Simulation summary

crystal, symmetry, case, method, result
Ca3Na6Ge3Se2Br16, P1, pair arrangement: intermediate, DFT (PBEsol), calculated largest gap near E_F 1.475 eV; calculated HOMO-LUMO energy gap ΔE_HL 1.475 eV
CuRh6Mg5, Immm, "(001) surface plane, 6.5-Å-thick slab", DFT (PBEsol), surface formation energy 1.79 J m⁻²